Formula	Space group	System	Method	Remark	Result
RuCo4Ni3	P4/mmm	-	LDA	-	total magnetic moment per atom 0.84 μB/atom
GaInAs2	Pmc2_1	-	r²SCAN+D3(BJ)	-	formation energy per atom -0.38 eV atom⁻¹
Sr6SiGeO2	Pmn2_1	-	rMS-RPBEl	doubtful: it includes the strain energy of another functional's geometry	mixing enthalpy with respect to Pnma Sr3SiO and Pnma Sr3GeO 0.060 meV per atom
GaRh3	I4/mmm	(100) slab, film thickness 7.7 Å	r²SCAN	-	γ_surf 2.22 J/m2